Calculated properties

- zirconium trisulfide (space group P2<sub>1</sub>/m, #11), Sn-on-Zr substitution (Sn<sub>Zr</sub>), on 1 of 8 sublattice sites: PET-OMat-S (machine-learned potential) (remark: doubtful: it includes the strain energy of another functional's geometry) ΔE<sub>sub</sub> 4.75 eV
- Hf₂AuN (space group P6₃/mmc), In_Au, 1 in 8: GGA-PBEsol ΔE<sub>sub</sub> 0.14 eV
- YGeS (space group I4/mmm, #139), Bi-on-Ge substitution (Bi<sub>Ge</sub>), on 1 of 10 sublattice sites: HSE (remark: doubtful: it includes the strain energy of another functional's geometry) ΔE<sub>sub</sub> -0.27 eV
- KCu<sub>4</sub>S<sub>3</sub> (space group P4/mmm, #123), Ba-on-K substitution (Ba<sub>K</sub>), on 1 of 4 sublattice sites: GGA-PBEsol ΔE<sub>sub</sub> -1.98 eV